Computed values

Crystal; Case; Theory; Remark; Energy of mixing from Ga2SeS and Al2SeS as such sheets [meV/atom]
Al5GaSe3S3; two-dimensional structure; r²SCAN; doubtful: it includes the strain energy of another functional's geometry; 3.049